First-principles data

## Hg3SnTe2F6 (space group P-3m1)
r2SCAN results
¹¹⁹Sn quadrupole splitting: 0.24 mm/s

## CoSn3F3 (space group Im-3)
r2SCAN+rVV10 results
¹¹⁹Sn quadrupole splitting: 5.14 mm/s